Simulation summary

Task: estimate the r2SCAN meta-GGA result for Te2 Y1 in P4/nmm, no. 129.
Answer: lattice constant a 4.450 Å, lattice constant c 8.881 Å, ρ 6.498 g/cc, average nearest-neighbour interatomic distance 3.165 Å and average distance from Te to its 5 nearest neighbors 3.212 Å
In experiments on it, a = 4.291, c = 8.912 Å (Cu2Sb type).

Task: estimate the r2SCAN+D3(BJ)-ATM result for Cu4 Ti3 in I4/mmm, no. 139 (-2% biaxial strain in the (001) plane).
Answer: magnetic moment 0.1 Bohr magnetons per atom